[r2SCAN+rVV10] OH-terminated α-cristobalite SiO₂(101) bearing 4.9 single Si–OH groups per square nanometer, C atom (in C2H2; bonded to H and C, and to O of the surface) of reacted C2H2 (turned into C2H3O (with OH from the slab, on Si)), adsorbate coverage of 0.61 per nm² (remark: other products may be lower): C–H bond length = 1.09 Å, bonded C–C distance = 1.34 Å, C–O bond length to the surface = 1.36 Å, perpendicular height above the outermost heavy atom of the adsorbate-free substrate = 1.0 Å